Simulation summary

Calculations on zinc blende Zn0.67Mg0.33O with uncompensated vacancies on 4.17% of the O sites (stress-free, one quasi-random Zn32Mg16O46 cell) with r2SCAN+rVV10 yield an effective coordination number of Zn of 3.7, a mean bond length of Zn of 1.972 Å, an effective coordination number of Mg of 4.0, a mean bond length of Mg of 1.957 Å, an effective coordination number of O of 4.0 and a mean bond length of O of 1.966 Å. Calculations on wurtzite Zn0.67Mg0.33O doped with Ti (4.17% of cation sites), charge-compensated by cation vacancies (4.17% of cation sites) (zero pressure, one Zn28Mg16Ti2O48 SQS) with r2SCAN+rVV10 yield an effective coordination number of Zn of 4.0, a mean bond length of Zn of 1.968 Å, an effective coordination number of Mg of 4.0, a mean bond length of Mg of 1.967 Å, an effective coordination number of Ti of 4.3 and a mean bond length of Ti of 1.889 Å. With r2SCAN+rVV10, we obtain for zinc blende ZnO doped with Y on 8.33% of cation sites, charge-compensated by cation vacancies on 4.17% of cation sites (zero pressure, one Zn42Y4O48 SQS) an effective coordination number of Zn of 4.0, a mean bond length of Zn of 1.967 Å, an effective coordination number of Y of 4.6, a mean bond length of Y of 2.233 Å, an effective coordination number of O of 3.7 and a mean bond length of O of 1.978 Å.